Within PBE, a tetragonal tungsten silicide(110) slab (11.3 Å thick film) is found to have a WF of 4.44 eV. In experiments on WSi2 (I4/mmm), the work function is 4.7 eV (300 K).
a C54 titanium disilicide(001) slab (Fddd) (12.8 Å thick film) was studied in PBE, where its WF equals 3.65 eV. Measurements on TiSi2 (Fddd) find a work function of 3.95 eV.
Within LDA, a Mg1 O2 Pd1(10-10) slab (R-3m) (4.4 Å thick film) is found to have a WF of 5.09 eV.
An isolated sheet of alpha-argentic fluoride (Pbca) (N = 2 layers) was studied in PBE+D3, where its WF equals 6.90 eV.
an ordered W₀.₅Mo₀.₅(100) slab (Cmmm) (6.3 Å thick film) was studied in rev-vdW-DF2, where its WF equals 4.23 eV.
A (110) slab of Ni1 Pt1 Si2 (~9 Å thick, outermost Ni replaced by Ru) was studied in PBEsol, where its WF equals 5.06 eV.
a hcp yttrium(11-20) slab (5.4 Å thick film) was studied in r2SCAN, where its WF equals 2.93 eV. In the lab, Y (hcp, P63/mmc) shows a work function of 3.1 eV (polycrystal).
a N3 Nb1 Ti2(110) slab (I4/mmm) (8.6 Å thick film) was studied in LDA, where its WF equals 3.15 eV.
Within PBE, the Sb_Te defect in a sheet of indium(II) telluride (sublattice concentration 1/18) (remark: doubtful: the k-mesh, or the interpolation on it, may be too coarse) is found to have a WF of 5.17 eV.
an ordered Hg₀.₅Mg₀.₅S(110) slab (P4/mmm) (5.3 Å thick film) was studied in PBEsol, where its WF equals 4.94 eV.
a Fe1 Mn1 Ni1(110) slab (I4mm) (3.4 Å thick film) was studied in r2SCAN+rVV10, where its WF equals 4.45 eV.
an ordered NiGe₀.₅Si₀.₅(010) slab (Pmc2₁) (17.0 Å thick film) was studied in LDA, where its WF equals 4.45 eV.
Within LDA, an AuCu3-type ScIn₃(111) slab (10.3 Å thick film) is found to have a WF of 4.34 eV.
The Bi_Te⁰ defect (next to 3 Ge) in a sheet of Bi2 Ge1 Te4 (+1% in-plane biaxial strain, 28-atom supercell) was studied in r2SCAN (remark: doubtful), where its WF equals 4.91 eV.
The (110) surface of W2CoNi (Pmmm) (6.5 Å film) was studied in PBE, where its WF equals 5.09 eV.
Within PBE, an Au1 In2 Sn2(010) slab (Fmm2) (9.7 Å thick film) is found to have a WF of 4.16 eV.